## rhombohedral In₂Al₃P₂Sb₃ (R3m)
r2SCAN results
remark: doubtful: the gap is so narrow that the bands may be inverted
directional harmonic mean hole mass ⟨1/mh*⟩⁻¹: 0.176 m_0